* polar orthorhombic (Pca21) HfO2 with Yb on 12.5% of the cation sites and compensating vacancies on 3.12% of the O sites, stress-free, one quasi-random Hf28Yb4O62 cell, lowest unconstrained path found for polarization reversal in 32 formula units: r²SCAN (remark: not checked against measurements) switching barrier 34.5 meV per formula unit
* wurtzite GaN with B on 16.7% of the cation sites, (0001) film at -1% biaxial strain, one quasi-random Ga40B8N48 cell, lowest unconstrained path found for polarization reversal in 48 formula units: GGA-PBEsol (remark: not checked against measurements) switching barrier 111.3 meV per formula unit
* yttrium-substituted ZrO2 in the polar oIII phase (Pca2_1, 12.5 cat.% dopant aggregated on neighboring cation sites, compensated by V_O on 3.12% of the O sublattice), stress-free, Zr28Y4O62 cell, uniform polarization reversal with oxygen crossing the cation planes, through Pbcm: r²SCAN (remark: not checked against measurements; the polar phase is strongly distorted) switching barrier 167.0 meV per formula unit, energy of the reversed state relative to the start, with the dopants left in place 11.7 meV per formula unit, spontaneous polarization (half the charge switched along c) 73.7 μC/cm²
* Pca2₁ Hf0.5Zr0.5O2 with 6.25% La on cation sites, compensated by vacancies on 1.56% of O sites, stress-free, one quasi-random Hf15Zr15La2O63 cell, lowest unconstrained path found for polarization reversal in 32 formula units: r²SCAN (remark: not checked against measurements) switching barrier 45.4 meV per formula unit
* polar orthorhombic ZrO2 whose cation sites are 6.25% Gd and 3.12% Ti, with 1.56% of the O sites vacant to compensate, stress-free, one quasi-random Zr29Gd2TiO63 cell, lowest unconstrained path found for polarization reversal in 32 formula units: r2SCAN+rVV10 (remark: not checked against measurements) switching barrier 14.2 meV per formula unit
* wurtzite-structure Zn0.67Mg0.33O with 8.33% of its cation sites occupied by Be, stress-free, one quasi-random Zn28Mg16Be4O48 cell, lowest unconstrained path found for polarization reversal in 48 formula units: HSE06 on r2SCAN+rVV10 geometries (remark: not checked against measurements) switching barrier 44.1 meV per formula unit
* Pca2₁ Hf0.5Zr0.5O2 with 6.25% La on cation sites, compensated by vacancies on 1.56% of O sites, (001) film at +2% biaxial strain, one quasi-random Hf15Zr15La2O63 cell, lowest unconstrained path found for polarization reversal in 32 formula units: HSE06 on r2SCAN+rVV10 geometries (remark: not checked against measurements) switching barrier 36.0 meV per formula unit
* polar orthorhombic (Pca21) HfO2 with Ti on 6.25% of the cation sites, (111) film at -3% biaxial strain, one quasi-random Hf30Ti2O64 cell, lowest unconstrained path found for polarization reversal in 32 formula units: GGA-PBEsol (remark: not checked against measurements; the path passes a structure below both polar states) switching barrier 16.4 meV per formula unit